At the vdW-DF-cx level, LaAs2O4Br (P4/mmm) shows an energy of formation of -1.9 eV/atom.
According to DFT (r2SCAN), YMgLa2 (No. 225) has an energy of formation of 0.0 eV/atom.
According to DFT (r2SCAN), Ag2ZnIn2Se4S (No. 8) has an energy of formation of -0.6 eV/atom.
At the PET-OMat-S (machine-learned potential) level, CoPt5Fe2 (No. 139) shows an energy of formation of -0.2 eV/atom.
At the DFT (r2SCAN) level, LaBiFe2O6 (R32) shows an energy of formation of -2.0 eV/atom.
According to DFT-LDA, ordered CaAl2Se1.5S2.5 (No. 1) (remark: doubtful: it includes the strain energy of another functional's geometry) has an energy of formation of -1.4 eV/atom.
At the DFT (r2SCAN) level, Al5P2As2Bi (No. 160) shows an energy of formation of -0.5 eV/atom.
At the DFT (PBEsol) level, Na2PdF3Br (Amm2) shows an energy of formation of -1.8 eV/atom.
According to MACE-MPA-0 (machine-learned potential), ordered Rb0.5K0.5PbSb (No. 99) has an energy of formation of -0.3 eV/atom.
According to DFT (r2SCAN), Sr4CaS5 (I4/mmm) has an energy of formation of -2.5 eV/atom.
According to PET-MAD-S 1.6 (machine-learned potential), ordered Ti2Mg0.25Cd0.75 (No. 12) has an energy of formation of -0.1 eV/atom.
At the DFT (PBEsol) level, In2Al3N4As (No. 160) shows an energy of formation of -0.6 eV/atom.
According to rVV10, Mo2Pt2Se7Te (P3m1) has an energy of formation of -0.3 eV/atom.
According to hybrid DFT (HSE06), Ti2TaPd3Ge3 (No. 38) has an energy of formation of -0.7 eV/atom.
According to DFT (PBEsol), ZrZn3 (No. 221) has an energy of formation of -0.3 eV/atom.
At the hybrid DFT (HSE06) level, CoIrPt8 (No. 83) (remark: doubtful) shows an energy of formation of -0.1 eV/atom.
At the vdW-DF-cx level, MgZnGeS4 (No. 82) shows an energy of formation of -0.9 eV/atom.
At the DFT (PBEsol) level, PtNi2Al3 (No. 123) shows an energy of formation of -0.8 eV/atom.
According to r2SCAN+D3(BJ), ordered Ba0.4Sr0.4Ca0.2O (No. 8) has an energy of formation of -2.9 eV/atom.
According to hybrid DFT (HSE06), Ag2CdGeS2Se2 (No. 5) has an energy of formation of -0.4 eV/atom.
At the MACE-MPA-0 (machine-learned potential) level, TiNbGe (No. 46) shows an energy of formation of -0.5 eV/atom.
According to LAK, Zn2LaSi2 (P4/mmm) has an energy of formation of -0.4 eV/atom.
According to PET-OMat-S (machine-learned potential), Ni3Sb (Pm-3m) has an energy of formation of -0.1 eV/atom. When Ni3Sb (δ, Pmmn) is measured, the formation enthalpy is -75.3 kJ/mol.
At the SCAN level, Zr2Ni2GaSb (No. 122) (remark: doubtful: it includes the strain energy of another functional's geometry) shows an energy of formation of -0.9 eV/atom.